Q: What does DFT (r2SCAN) give for a Be-for-Ga substitution adjacent to a P-for-N substitution in GaN (net charge +1 e) (remark: such values missed their lab check, which had only other elements)?
A: The initial-state shift in Ga 2p core-electron binding energy (ΔCEBE) from its perfect-crystal value, for a single atom 3.7 Å from the defect center is 0.28 eV and the initial-state shift in Ga 2p core-electron binding energy (ΔCEBE) from its perfect-crystal value, for a single atom 3.8 Å from the defect center is 1.35 eV.

Task: estimate the DFT (r2SCAN) result for Cu on Ga's site next to N on As's site in zinc-blende GaAs (space group F-43m) (charge -2) (remark: such values missed their lab check, which had only other elements; one k-point can split like atoms by about 0.3 eV).
Answer: initial-state contribution to the Ga 2p XPS binding-energy shift from the pristine crystal, averaged over 3 atoms 2.5 Å from the defect centre -0.24 eV and initial-state contribution to the Ga 2p XPS binding-energy shift from the pristine crystal, averaged over 5 atoms 4.3 Å from the defect centre -0.61 eV

Q: What does DFT (r2SCAN) give for S on O's site next to interstitial Li in beta-Ga2O3 (space group C2/m) (charge +1, on the O site with 3 Ga at 1.84 to 1.94 Å) (remark: such values missed their lab check, which had only other elements)?
A: The initial-state shift in Ga 2p core-electron binding energy (ΔCEBE) from its perfect-crystal value, for a single atom 2.2 Å from the defect center is 0.60 eV, the initial-state shift in Ga 2p core-electron binding energy (ΔCEBE) from its perfect-crystal value, for a single atom 2.3 Å from the defect center is 0.51 eV, the initial-state shift in Ga 2p core-electron binding energy (ΔCEBE) from its perfect-crystal value, for a single atom 2.6 Å from the defect center is 0.68 eV, the initial-state shift in Ga 2p core-electron binding energy (ΔCEBE) from its perfect-crystal value, for a single atom 2.7 Å from the defect center is 0.65 eV, the initial-state shift in Ga 2p core-electron binding energy (ΔCEBE) from its perfect-crystal value, for a single atom 3.1 Å from the defect center is 0.52 eV and the initial-state shift in Ga 2p core-electron binding energy (ΔCEBE) from its perfect-crystal value, for a single atom 3.3 Å from the defect center is 0.61 eV.